DFT results

| Compound | Space group | System | Theory | Remark | Result |
|---|---|---|---|---|---|
| orthorhombic W$_{2}$CoPt$_{5}$ | Amm2, #38 | - | PBEsol+DMFT | - | largest paramagnetic-state d-shell local moment at long times 0.372 μ_B; max. instantaneous d moment 1.525 μ_B; ratio of the quasiparticle effective mass to the band mass 1.208 |
| monoclinic K$_{2}$H$_{2}$MnOF$_{5}$ | P2$_{1}$/m, #11 | neutral vacancy on the O sublattice (V$_{O}$), 44-atom cell | PBEsol+DMFT | not the ground state | largest paramagnetic-state d-shell local moment at long times 3.918 μ_B; max. instantaneous d moment 3.967 μ_B |
| cubic LiNbIrAl | F$\bar{4}$3m, #216 | - | PBEsol+DMFT | - | largest paramagnetic-state d-shell local moment at long times 0.000 μ_B; max. instantaneous d moment 1.722 μ_B |
| tetragonal IrCo$_{2}$Al | P4/mmm, #123 | (110) face, 3.7 Å film | PBEsol+DMFT | - | largest paramagnetic-state d-shell local moment at long times 0.789 μ_B; max. instantaneous d moment 1.578 μ_B; ratio of the quasiparticle effective mass to the band mass 1.944 |
| MgFeCr3AlO8 | R3m | - | PBEsol+DMFT | not the ground state | largest paramagnetic-state d-shell local moment at long times 3.836 μ_B; max. instantaneous d moment 3.859 μ_B |
| orthorhombic cobalt(II) chromate | Cmcm, #63 | (110) face, 4.5 Å film | PBEsol+DMFT | - | largest paramagnetic-state d-shell local moment at long times 2.851 μ_B; max. instantaneous d moment 2.882 μ_B |
| Mn2Ga2Si | P-3m1 | (0001) surface, 10.0 Å film | PBEsol+DMFT | - | largest paramagnetic-state d-shell local moment at long times 2.969 μ_B; max. instantaneous d moment 3.243 μ_B |
| Ti3Ir3SiGe2 | P-62m | - | PBEsol+DMFT | - | largest paramagnetic-state d-shell local moment at long times 0.173 μ_B; max. instantaneous d moment 1.609 μ_B; ratio of the quasiparticle effective mass to the band mass 1.149 |
| Fe2GaAl | Fm-3m | - | PBEsol+DMFT | - | largest paramagnetic-state d-shell local moment at long times 0.622 μ_B; max. instantaneous d moment 1.764 μ_B |
| rhombohedral NiFe | R3m, #160 | Pt on the Ni site (Pt$_{Ni}$) (site 3 of 4), 25% Pt | PBEsol+DMFT | - | largest paramagnetic-state d-shell local moment at long times 2.291 μ_B; max. instantaneous d moment 2.623 μ_B |
| L12 TiPd$_{3}$ | - | - | PBEsol+DMFT | - | largest paramagnetic-state d-shell local moment at long times 0.208 μ_B; max. instantaneous d moment 1.603 μ_B |
| cubic K$_{2}$NaCuF$_{6}$ | Fm$\bar{3}$m, #225 | O on the F site (O$_{F}$), 16.7% O | PBEsol+DMFT | - | largest paramagnetic-state d-shell local moment at long times 0.877 μ_B; max. instantaneous d moment 1.091 μ_B |
| Ag2MnCr2S6 | C2/m | - | PBEsol+DMFT | - | largest paramagnetic-state d-shell local moment at long times 3.264 μ_B; max. instantaneous d moment 3.471 μ_B |
| cubic cobalt | Fm$\bar{3}$m, #225 | - | PBEsol+DMFT | - | largest paramagnetic-state d-shell local moment at long times 0.620 μ_B; max. instantaneous d moment 1.580 μ_B |
| tetragonal MnFe$_{3}$ | I4/mmm, #139 | (100) face, 3.4 Å film | PBEsol+DMFT | - | largest paramagnetic-state d-shell local moment at long times 3.782 μ_B; max. instantaneous d moment 3.887 μ_B |
| tetragonal Pt$_{4}$NiAu | P4/mmm, #123 | - | PBEsol+DMFT | - | largest paramagnetic-state d-shell local moment at long times 0.378 μ_B; max. instantaneous d moment 1.061 μ_B; ratio of the quasiparticle effective mass to the band mass 1.299 |